First-principles data

When BaLa2ZnO5 (I4/mcm) is calculated with r2SCAN+rVV10, the atomisation energy per atom is 6.09 eV atom⁻¹.
When orthorhombic palladium disulfide is calculated with DFT-r2SCAN, the atomisation energy per atom is 3.66 eV atom⁻¹.
When CoSb2O6 (P42/mnm) is calculated with r2SCAN+rVV10, the atomisation energy per atom is 4.66 eV atom⁻¹.
When FeLa4S10Sb2 (Pbcm) is calculated with r2SCAN+rVV10, the atomisation energy per atom is 5.10 eV atom⁻¹.
When Mn3Sn (P63/mmc) is calculated with r2SCAN+rVV10, the atomisation energy per atom is 3.52 eV atom⁻¹.
We ran DFT-r2SCAN on rock-salt thorium monocarbide (Fm-3m) and found that its atomisation energy per atom is 7.18 eV atom⁻¹. Experiment gives ThC (Fm-3m) a cohesive energy of 1435 kJ/mol (heats of formation).
We ran DFT-r2SCAN on rutile FeF2 (P42/mnm) and found that its atomisation energy per atom is 4.51 eV atom⁻¹. Experimentally, it has a cohesive energy of 4.29 eV per atom (heats of formation).
When double perovskite AgBr6Cs2Tl is calculated with r2SCAN+rVV10, the atomisation energy per atom is 2.82 eV atom⁻¹.
We ran DFT-r2SCAN on 1T-nickel ditelluride and found that its atomisation energy per atom is 3.29 eV atom⁻¹.
When austenitic GaMnNi2 is calculated with DFT-r2SCAN, the atomisation energy per atom is 4.21 eV atom⁻¹.
We ran DFT-r2SCAN on C15 Fe2Lu (Fd-3m) and found that its atomisation energy per atom is 4.59 eV atom⁻¹.
We ran DFT-r2SCAN on silver tungstate (Ag2WO4) (Pnn2) and found that its atomisation energy per atom is 4.97 eV atom⁻¹.
When antifluorite lithium sulfide (at the r²SCAN equilibrium geometry) is calculated with AFQMC, the atomisation energy per atom is 3.65 eV atom⁻¹. As measured, Li2S (Fm-3m) has a cohesive energy of 3.59 eV per atom (heats of formation).
We ran diffusion Monte Carlo on ZrCl4 (P2/c) (on the r2SCAN+rVV10 structure) and found that its atomisation energy per atom is 4.36 eV atom⁻¹. As measured, ZrCl4 (P2/c) has a cohesive energy of 4.28 eV per atom (heats of formation).
We ran DFT-r2SCAN on AgI3O9Pd (P-1) and found that its atomisation energy per atom is 2.90 eV atom⁻¹.
When cotunnite-type strontium hydride is calculated with DFT-r2SCAN, the atomisation energy per atom is 2.82 eV atom⁻¹. When SrH2 (Pnma) is measured, the cohesive energy is 2.69 eV per atom.
We ran DFT-r2SCAN on Heusler Rh2MnSn (Fm-3m) and found that its atomisation energy per atom is 4.92 eV atom⁻¹.
We ran DFT-r2SCAN on o-silicon phosphide and found that its atomisation energy per atom is 4.21 eV atom⁻¹.
We ran DFT-r2SCAN on wurtzite zinc sulfide and found that its atomisation energy per atom is 3.19 eV atom⁻¹. In the lab, ZnS (zinc blende, F-43m) shows a cohesive energy of 609 kJ/mol, or 3.16 eV per atom.
When GeLi2Zn (F-43m) is calculated with DFT-r2SCAN, the atomisation energy per atom is 2.49 eV atom⁻¹.
When cubic germanium telluride is calculated with DFT-r2SCAN, the atomisation energy per atom is 3.07 eV atom⁻¹. Experimentally, GeTe (R3m) has a cohesive energy of 589 kJ/mol, or 3.05 eV per atom (heats of formation).
We ran RPA on B2 RhAl (Pm-3m) (on the r2SCAN structure) and found that its atomisation energy per atom is 5.54 eV atom⁻¹.
When Mn2ZnAs2 (P-3m1) is calculated with r2SCAN+rVV10, the atomisation energy per atom is 3.24 eV atom⁻¹.
When monoclinic sodium hexafluoroaluminate is calculated with DFT-r2SCAN, the atomisation energy per atom is 4.61 eV atom⁻¹.
When GdCOB (Ca4GdO(BO3)3) (Cm) is calculated with DFT-r2SCAN, the atomisation energy per atom is 6.51 eV atom⁻¹.
When cesium hydroxide (CsOH) (Cmc21) is calculated with r2SCAN+rVV10, the atomisation energy per atom is 3.45 eV atom⁻¹.
We ran DFT-r2SCAN on InP2Se6Tl (P-1) and found that its atomisation energy per atom is 3.02 eV atom⁻¹.
When rock-salt YbS (Fm-3m) is calculated with r2SCAN+rVV10, the atomisation energy per atom is 5.17 eV atom⁻¹. Experiment gives it a cohesive energy of 199.4 kcal/mol (mass spectrometry).
When Na2S6Sn2Zn (Fdd2) is calculated with DFT-r2SCAN, the atomisation energy per atom is 3.37 eV atom⁻¹.
We ran r2SCAN+rVV10 on Re4Si7 (Cm) and found that its atomisation energy per atom is 6.40 eV atom⁻¹.
We ran DFT-r2SCAN on Ba3Gd2P4S16 (Pbcn) and found that its atomisation energy per atom is 4.36 eV atom⁻¹.
When penroseite (nickel diselenide) is calculated with r2SCAN+rVV10, the atomisation energy per atom is 3.78 eV atom⁻¹.